Calculated properties

According to r²SCAN ΔSCF on r²SCAN+rVV10 geometries, a Cl atom (in ClF; bonded to F, and to Pt of the surface) of reacted ClF3 (split into ClF (on Pt) and 2 × F (on Pt)) on clean (111) surface of platinum (adsorption density 0.94 nm⁻²) (remark: not checked against measurements; other products may be lower) has a XPS chemical shift of Cl 2p3/2 vs. Cl bonded to 3 F in ClF3(g) (adsorbate-free surface work function added) of -7.54 eV, an initial-state Cl 2p3/2 binding energy shift (vs. Cl bound to 3 F in gaseous ClF3, work function of the adsorbate-free surface added) of -2.91 eV and a final-state (FS) term of the Cl 2p3/2 CLS (ref. Cl bound to 3 F in ClF3 gas, adsorbate-free surface WF added) of -4.63 eV.
At the rev-vdW-DF2 level, CH3 adsorbed on Al-terminated Al3Ti(110) precovered with 6.4 I per nm² (1.4 nm² cell) (remark: an adsorbed state may be short-lived; the layer has a lower arrangement that the search missed) shows a q_ads (Bader) of -0.68 e, an adsorption-induced work function change of -0.05 eV and a highest harmonic vibrational frequency of the adsorbate of 3021 cm⁻¹.
At the PBE0-D3(BJ)/SMD//B3LYP-D4 level, the Al(OH)2(H2O)-OSi(OH)3 + HF2⁻ reaction in water (Al–O bond breaking, Al silicate cluster model) (3 added explicit waters, c(etchant) = 1 mol/L, via initial addition of the new group to the metal) (remark: this method missed its lab check; includes the metal's uptake of water; the metal may hold too few waters; forms with a further bridge, which can be much lower, were left out) shows a free energy of the pre-reaction complex with respect to the isolated reactants at 25 °C of -24.6 kJ mol⁻¹.
According to DD-r²SCAN, Ca_{Ga}-Ti_{Ga} in monoclinic Ga2O3 (most stable geometry for each charge state) (remark: not checked against measurements) has a V_rel (q = 0) of 13.4 Å^3, a formation energy sensitivity to equibiaxial tensile strain in the (001) plane for the defect with charge 0, ∂E_form/∂ε of -263 meV/% and a ∂E_form/∂ε for [100] uniaxial loading with free lateral relaxation, tensile strain positive, charge 0 of -57 meV/%.
At the transition-state theory on r²SCAN+rVV10 level, the etch step *SH + *SH → *S + H2S(g) (H2S forming from SH and a neighbouring SH; once the site has reacted with 2 HBr) on bare zinc-blende ZnS(110) (1.22 nm² cell) (remark: not checked against measurements; the initial surface may have a lower form) shows a lg(k/s⁻¹) for passage over the barrier at 25 °C of -6.6, a lg(k/s⁻¹) for passage over the barrier at 250 °C of 1.9 and a lg(k/s⁻¹) for passage over the barrier at 600 °C of 6.5.
According to r²SCAN, an O atom (bonded to 2 In and 2 Zn; 3.50 Å from the defect) at interstitial H (charge +1; as a hydroxyl; nearest metals In at 2.5 Å, In at 2.5 Å, In at 2.6 Å, In at 2.7 Å and In at 3.5 Å) in amorphous ternary oxide containing indium and zinc in a mole ratio of 1 to 2 (remark: not checked against measurements; a learned potential made the glass; includes a lasting rearrangement of the glass; without the cell's charged background, about 0.2 eV higher per unit of positive charge; with the core hole its sign may differ) has a ΔEB(O 1s, initial state) with respect to the pristine-film O average of 0.19 eV and a change in the atom's initial-state O 1s binding energy on introducing the defect of 0.05 eV.
According to ωB97M-V/SMD//B3LYP-D4, the third transition state in the aqueous cleavage of the B-O bond of B(OH)2-OSi(OH)3 (a cluster model of borosilicate glass) by OH⁻ (2 further explicit waters, etchant at 1 mol/L, associative path; at this point: B-O breaks) has a Wiberg bond index (WBI) for the B-O bond to the departing group of 0.23, a charge of the central B in Knizia's intrinsic atomic orbital scheme of 0.91 e and a charge of the departing O atom in the intrinsic atomic orbital basis of -1.06 e.
According to LC-ωPBE-D3(BJ)/SMD//B3LYP-D4, water attack on the SiN_x model cluster SiF3-NHSi(NH2)3 in the aqueous phase with rupture of the Si–N bond (pure water, 3 explicit water molecules added, via the associative pathway) (remark: this method missed its lab check; ωB97M-V's Si-N barriers are far below those from measured etch rates) has a free energy of activation ΔG_act (25 °C, max. rise from reactants or any prior minimum) of 52.6 kJ mol⁻¹ and a common logarithm of the transition-state theory (TST) rate per bond per second in pure water at 25 °C of 3.6.
According to r²SCAN, vacancy-mediated migration of Fe in C1 Ti1 (space group Fm-3m) (substituting for C, as a complex with a vacant C site) has a Bader charge on Fe at the saddle point of -0.29 e, a m_Fe at the TS of 1.33 μB, a relaxation volume ΔV_rel at the transition state of 15.3 Å^3, a d_min(Fe-C) at the TS of 1.85 Å and a d_min(Fe-Ti) at the TS of 2.11 Å.
According to r²SCAN, an O atom (bonded to 1 In and 3 Ga; to 3 Ga without the defect; 3.33 Å from the defect) at an O vacancy (charge 0; the missing O was bonded to 1 In, 1 Ga and 2 Zn; nearest metals Zn at 1.7 Å, In at 1.7 Å, Zn at 1.8 Å, Ga at 2.4 Å and Ga at 3.6 Å) in amorphous oxide with a metal composition of In:Ga:Zn = 1:4:1 (remark: not checked against measurements; a learned potential made the glass; with the core hole its sign may differ) has a ΔEB(O 1s, initial state) with respect to the pristine-film O average of 0.49 eV and a change in the atom's initial-state O 1s binding energy on introducing the defect of 0.32 eV.
According to PBE0-D4//rev-vdW-DF2, solid W(C9H14Si)2 (C9H14Si has SMILES C[Si](C)(C)c1ccccc1) (P212121 molecular solid, Z(prim) = 4, packing assumed isostructural with the Cr analogue (hypothetical)) (remark: the same calculation in rev-vdW-DF2 missed its lab check on differences between like compounds) has a static sublimation energy without vibrational contributions of 114.9 kJ mol⁻¹, a sublimation enthalpy at 298 K, estimated as the static lattice energy magnitude minus 2RT of 110.0 kJ mol⁻¹ and a D4 dispersion correction to the static sublimation energy of 133.7 kJ mol⁻¹.
According to r²SCAN, N_O defect near the interface between amorphous Al2O3 and the amorphous InGaZnO4 beneath it (6.5 Å into the a-InGaZnO4 from interface 1) (remark: one site in one model; shallow levels aren't counted; includes a wider rearrangement of the stack; a more oxidized form may be more stable; its depth differs with its charge) has an equilibrium charge state for EF = E_VBM of a-InGaZnO4 of 5 e.
At the r²SCAN level, an O atom (bonded to 2 In and 2 Ga; 3.67 Å from the defect) at interstitial H (charge +1; as a hydroxyl; nearest metals Ga at 2.5 Å, In at 2.6 Å, In at 2.9 Å, In at 3.0 Å and In at 3.1 Å) in amorphous ternary oxide containing indium and gallium in a mole ratio of 3 to 1 (remark: such values missed their lab check; a learned potential made the glass) shows a C_Q (e²qQ/h) of ¹⁷O of -2.77 MHz and an electric-field-gradient (EFG) asymmetry η of 0.86.
According to r²SCAN+rVV10, the reaction N-H* + B(OEt)3 → N-B(OEt)2* + EtOH (first ligand exchange) on β-Si3N4(0001) surface with 6.0 NH2/nm² and 6.0 NH/nm² (simulation cell of area 1.50 nm²) (remark: charges from the smooth valence density) has a Bader partial charge q of the N reaction center in the transition state of -1.92 e, a Bader partial charge q of the H reaction center in the transition state of 0.57 e, a Bader partial charge q of the B reaction center in the transition state of 2.35 e and a Bader partial charge q of the O reaction center in the transition state of -1.27 e.
At the TASK level, a near-interface Mo vacancy in the amorphous SiO2/monolayer MoS2 stack (3.1 Å into monolayer MoS2 from interface 2, site bonded to 6 S) (remark: one site in one model; shallow levels aren't counted; includes a wider rearrangement of the stack; the carrier is trapped on other atoms nearby) shows a thermodynamically stable charge state for a Fermi energy at the VBM of single-layer MoS2 of 0.00 e and a stable charge state with the Fermi level at the conduction band minimum of monolayer MoS2 of -2 e.
At the RPBE//rev-vdW-DF2 level, the formation of HCO* and OH* from HCOOH* on iridium (111) precovered with CO at an areal density of 7.8 × 10¹⁴ cm⁻² (A = 1.03 nm²) (remark: the layer rearranges into a higher form than its reference, and a lower one may exist; the reactant is unbound in this method, so this means little) shows a forward activation barrier from the adsorbed reactant of 0.98 eV.
According to HSE06 + one-dimensional multiphonon theory, Rh on Ti's site in tetragonal SrTiO3 (space group I4/mcm) (net spin 2 μB at charge +1 and 1 μB at charge 0) (remark: the carrier changes its orbital on the way; depends on the cell's size; may include a distortion of the host itself; from an extrapolated curve; other routes probably dominate; such values missed their lab check badly, and real capture can be far faster) has a direct multiphonon electron capture cross-section at 300 K, charge state +1 of 4.3e-22 cm², a direct multiphonon electron capture cross-section at 150 K, charge state +1 of 1.5e-22 cm², a direct multiphonon electron capture cross-section at 450 K, charge state +1 of 1.8e-21 cm², a nonradiative electron capture coefficient at 300 K, direct multiphonon emission, for a center initially in charge state +1 of 4.9e-15 cm³/s and a thermal activation energy of σn near 300 K, electron capture at q = +1 of 0.07 eV.
At the r²SCAN level, La_{Hf}-V_{O} in Hf1 O4 Si1 (space group I41/amd) (charge state +1) shows a ⟨q_Bader⟩ over 4 O atoms at 3.3 Å from the defect centre of -1.48 e, an atoms-in-molecules (AIM) charge of one silicon atom 3.4 Å from the defect's center of 3.16 e, an atoms-in-molecules (AIM) charge of one oxygen atom 3.5 Å from the defect's center of -1.52 e, an atoms-in-molecules (AIM) charge of one oxygen atom 4.9 Å from the defect's center of -1.46 e, an atoms-in-molecules (AIM) charge of one oxygen atom 5.1 Å from the defect's center of -1.61 e and an atoms-in-molecules (AIM) charge of one silicon atom 6.2 Å from the defect's center of 3.19 e.
At the r²SCAN+rVV10 level, Br-covered W(110) at a coverage of 10.6 Br atoms/nm², starting from the clean surface (cell area 0.85 nm²) (remark: this method missed its lab check on level shifts) shows a Φ of 4.93 eV and a work function change relative to the unmodified surface of 0.00 eV.
According to HSE, an N vacancy near the interface of Si3N4 on GaN(1-100) (6.3 Å into the GaN from interface 2, at a site bonded to 4 Ga) (remark: one site in one model; this method missed its lab check) has a vertical charge transition level above the GaN VBM (charge 0 → -1) of 3.82 eV, a relaxation energy after the vertical transition from charge 0 to -1 of 0.71 eV, a vertical charge transition level above the GaN VBM (charge -1 → 0) of 2.35 eV, a relaxation energy after the vertical transition from charge -1 to 0 of 0.76 eV and a ΔQ (0/-1) of 2.9 amu^½ Å.
At the r²SCAN+rVV10 on rescaled r²SCAN geometries level, the Cl_{i} defect in Si2 Zr1 (space group Cmcm) (Cl pushes one Si aside and takes its lattice position, Cl2 atmosphere at 1 bar, barring compound formation) (remark: not checked against measurements) shows a log10 of the equilibrium concentration of dissolved Cl in atoms per host atom at 100 °C of -54.8, a log10 of the equilibrium concentration of dissolved Cl in atoms per host atom at 400 °C of -32.3 and a log10 of the equilibrium concentration of dissolved Cl in atoms per host atom at 800 °C of -21.7.
According to HSE06 (relaxed in HSE06), the Cl-for-O substitution in amorphous In-Zn oxide with 1 In to every 3 Zn (mean of the values at the individual sites) (remark: a learned potential made the glass; not checked against measurements; some sites trap no further electrons; some of its traps are shallow in r2SCAN, and may ionise in a larger cell) has a (+1/−1) level's depth below the conduction band minimum of -1.29 eV.
According to HSE, In_i near the a-HfO2/a-InGaZn4O7 interface (depth of 0.4 Å in amorphous HfO2 from interface 1, 4 O neighbor(s) in charge state +3, 3 O neighbor(s) in charge state +1) (remark: one site in one model; one charge is only metastable; includes a wider rearrangement of the stack; the defect moves or rebonds away from this site; not converged with the cell's size; this method missed its lab check; includes rebonding) has a Franck–Condon (vertical) transition level from charge +1 to +2, above Ev of a-InGaZn4O7 of 1.08 eV, a relaxation energy after the vertical transition from charge +1 to +2 of 1.44 eV and a ΔQ (+2/+1) of 17.0 amu^½ Å.
According to r²SCAN+rVV10//rev-vdW-DF2, the fragmentation of adsorbed CH2CHCH into C2H2 and CH2 adspecies on Al-terminated Ni2Al3(10-11) (remark: the same calculation in rev-vdW-DF2 missed its lab check) has a forward activation barrier from the adsorbed reactant of 1.10 eV.
According to binary-encounter-Bethe (BEB) theory on Hartree-Fock orbitals with an ωB97M-V threshold, gaseous PH2Et (name: ethylphosphine) (remark: this method missed its lab check) has a total electron-impact ionization cross section at the peak of 9.85 Å².
At the r²SCAN+rVV10 level, Pca2₁ Hf0.75Zr0.25O2 with 3.12% Ti on the cation sites (stress-free, Hf23Zr8TiO64 SQS supercell, one configuration) shows an average AIM (Bader) charge of Ti of 2.36 e, an average AIM (Bader) charge of Hf of 2.73 e, an average AIM (Bader) charge of Zr of 2.69 e and an average AIM (Bader) charge of O of -1.36 e.
According to r²SCAN+rVV10, polar orthorhombic (Pca21) HfO2 with Y on 6.25% of the cation sites and Ta on 6.25% of the cation sites ((001) film at +2% biaxial strain, one quasi-random Hf28Y2Ta2O64 cell, uniform polarization reversal with the polar and spacer layers swapping roles) (remark: this method missed its lab check; the path passes a structure below both polar states; real films switch at far lower fields) has an Ec,int from the path's maximum slope, forward direction of 21.1 MV/cm and a backward intrinsic coercive field (maximum-slope estimate from the switching path) of 24.3 MV/cm.
According to PBEsol on HSE06 geometries, Y on Al's site next to Zn on Al's site in wurtzite AlN (space group P63mc) (charge +1, spin 1, about C1 symmetry, nucleus: Al with 4 N at 1.85 to 1.88 Å, 1.87 Å from the atom with the most spin) has a ²⁷Al CQ of -4.33 MHz and a spin-up minus spin-down electron count in the atom's Voronoi cell of -0.001 electrons.
At the r²SCAN with semicore states level, an In atom (bonded to 5 O at 2.12 to 2.25 Å) in amorphous oxide with a metal composition of In:Ga:Zn = 2:1:2 (quenched sample no. 5, free of defects) (remark: such values missed their lab check, which had only other elements; a learned potential made the glass) shows a ¹¹⁵In quadrupolar coupling constant C_Q of -164 MHz.
At the HSE06 ΔSCF level, a Si atom (bonded to 3 O at 1.60 to 1.62 Å and 1 Si at 2.34 Å; bonded to the added O; 1.4 Å into the amorphous SiO2 from the interface) at a Si dangling bond (backed by two O and one Si) with added O (charge -1; 1.8 Å into the amorphous SiO2 from the interface) in a stack of SiO2 layer on the (110) surface of silicon (remark: atoms' shifts narrowly missed their lab check; one small model of the interface; the frozen core made Si's shifts 12% too large in test molecules; includes this model's interface dipole) shows a BE(Si 2p) − mean BE(Si 2p inside defect-free Si) of 2.24 eV.
According to r²SCAN+rVV10, the reaction Si-O + H2S → Si-SH + H-O of one molecule with one Si-O bond in La2Si2O7 (amorphous) (one reaction site chosen for a low transition state: 1.65 Å bond, attacked Si 4-fold coordinated by O, leaving O linked to 1 Si and 2 La, making angles of 96° and 108° with the bond) (remark: this method missed its lab check on reaction energies; a learned potential made the glass; other bonds change too; the search is unsure in glasses with a metal; the molecule falls apart with no barrier; the attacked bond doesn't fully break) has a ΔrE relative to the infinitely separated molecule and glass, negative if exoergic of 0.83 eV.
At the r²SCAN on HSE06 geometries level, Cl_{O}-Hf_{Al} in α-Al2O3 (space group R-3c) (charge +1, spin 1/2, about C1 symmetry, nucleus: O with 3 Al at 1.83 to 1.95 Å and 1 Hf at 2.08 Å, 2.08 Å from the atom with the most spin) (remark: in a test radical the isotropic part was over 25% off the all-electron value) shows a ¹⁷O isotropic hyperfine coupling constant of -8.24 MHz and an anisotropic part b of the ¹⁷O hyperfine interaction (A∥ = a_iso + 2b) of -5.96 MHz.